First-principles data

F⁻ formation from gaseous HfFCl3 by electron-induced ion-pair dissociation, leaving HfCl3⁺ by r2SCAN-D4//ωB97X-D3(BJ) (remark: not checked against measurements) => thermochemical threshold energy at 0 K 11.35 eV
reaction RuCp2* → Ru(cyclo[CCHCHCHCH])(Cp)* + H* on Ru(0001) precovered with 10.1 H per nm², 1.59 nm² cell by r2SCAN+rVV10//rev-vdW-DF2 (remark: the same calculation in rev-vdW-DF2 missed its lab check on clean surfaces' barriers; the search may have missed a lower arrangement of the layer) => activation barrier from the adsorbed reactant 0.13 eV, energy of the transition state less that on the clean surface, both relative to the gas 0.12 eV
the gas-phase dissociation Ir(MeCp)(C2H4)2 → Ir(MeCp)(C2H4) + C2H4 by PBE0-D3(BJ)//ωB97X-D3(BJ) (remark: not checked against measurements) => bond dissociation energy at 0 K 2.17 eV
a free-standing (112) film of 8 cation layers cut from tetragonal (P42/nmc) ZrO2, indexed on a 3.6 × 3.6 × 5.2 Å cell, with 4 H2O taken up on each face per 37 Å² cell by PBEsol on r2SCAN+rVV10 geometries (remark: not checked against measurements; it may have no barrier to the lower form; only metastable) => energy relative to the bulk monoclinic (P21/c) phase and free H2O at 0 K -107.6 meV per cation
gaseous Sb(vinyl)2, name: divinylantimony by binary-encounter-Bethe (BEB) theory on Hartree-Fock orbitals with an ωB97M-V threshold (remark: not checked against measurements) => total electron-impact ionization cross section at 8 eV 0.175 Å², total electron-impact ionization cross section at 10 eV 0.668 Å², total electron-impact ionization cross section at 12 eV 1.71 Å², total electron-impact ionization cross section at 15 eV 3.65 Å², total electron-impact ionization cross section at 20 eV 6.73 Å², total electron-impact ionization cross section at 30 eV 11.0 Å²
the aqueous cleavage of the Si-O bond of Si(CH3)3-OSi(OH)3 (a cluster model of a silylated oxide or low-k film) by acid hydrolysis with H3O⁺, 3 further explicit waters, etchant at 1 mol/L, direct path with no adduct by ωB97M-V/SMD//B3LYP-D4 (remark: this method missed its lab check; probably too high, as the hydronium must stay beside the bond) => gas-phase electronic part of the Gibbs energy barrier at 25 °C -25.9 kJ/mol, continuum solvation part of the Gibbs energy barrier at 25 °C 56.0 kJ/mol, zero-point part of the Gibbs energy barrier at 25 °C 8.5 kJ/mol, thermal enthalpy part of the Gibbs energy barrier at 25 °C -1.2 kJ/mol, entropic (-TΔS) part of the Gibbs energy barrier at 25 °C 56.0 kJ/mol
cubic TeZn, point defect Y_Zn by HSE06 hybrid DFT => distance from the Y atom to its nearest neighbour, Zn (charge -1) 2.81 Å, displacement of the Y atom from the lattice site (charge -1) 0.33 Å
dissociation of adsorbed SiI3OCH3 into adsorbed CH3O and SiI3 on the Si-terminated NbSi2(10-12) surface by r2SCAN+rVV10//rev-vdW-DF2 (remark: the same calculation in rev-vdW-DF2 missed its lab check; the path may rise further; a lower path, on which other bonds change too, may exist; only an estimate, as no saddle converged; further bonds break past the saddle) => activation barrier from the adsorbed reactant 0.44 eV, energy of the transition state relative to the gas-phase reactant -0.38 eV
HBr/Si(100) at a coverage of 1.7 HBr per nm² (starting from the clean p(2×2) buckled-dimer surface), recoil ejection of Br from the surface, kick along the outward normal to the Br atom, which has 1 Br-Si bond to the surface and is outermost, 1.18 nm² cell at 0 K, one trajectory after a recoil of 5.03 eV by r2SCAN molecular dynamics => force pulling the Br back (at 16.19 fs) 2.21 eV/Å, force pulling the Br back (at 31.59 fs) 2.18 eV/Å, force pulling the Br back (at 51.39 fs) 1.85 eV/Å, force pulling the Br back (at 77.79 fs) 1.28 eV/Å, force pulling the Br back (at 106.39 fs) 0.57 eV/Å, force pulling the Br back (at 141.59 fs) 0.24 eV/Å
gaseous InH3(NH3), name: amminetrihydridoindium by ωB97X-D3(BJ) => Hirshfeld charge on the In atom 0.28 e, Hirshfeld charge on each lone H on the central In -0.17 e, Hirshfeld charge on the ammine ligand 0.25 e
Si3N4 (amorphous), one Ne atom, at one cell's bottleneck, in a ring of 5 Si and 5 N atoms, centred 1.28 Å from the nearest atom of the undisturbed glass, closest contact Ne to Si 2.08 Å by r2SCAN on r2SCAN+rVV10 geometries (remark: not checked against measurements; a learned potential made the glass; bonds of the glass change) => barrier to permeation (highest point of the easiest path through the glass, relative to the free gas) 4.60 eV, barrier to diffusion (highest point of the easiest path through the glass, relative to the lowest site) 4.38 eV
Ni2Al3 (P-3m1), interstitial O, most stable site, O next to 4 Al, host Ni displaced off the lattice sites, O taken from O2 gas by RPBE on rescaled r2SCAN geometries (remark: not checked against measurements) => solution energy (without zero-point energy) -2.06 eV, solution energy (with zero-point energy from r2SCAN) -2.03 eV